DFT results

With LAK on r²SCAN geometries, we obtain for a Ga atom (bonded to 4 O; 2.33 Å from the defect) at interstitial H (charge +1; as a hydroxyl; nearest metals Ga at 2.3 Å, Zn at 2.5 Å, Zn at 2.5 Å, In at 2.6 Å and Zn at 2.7 Å) in InGaZnO$_4$ in the amorphous state (remark: such values missed their lab check; a learned potential made the glass) a quadrupole coupling C_Q of ⁷¹Ga of 13.5 MHz.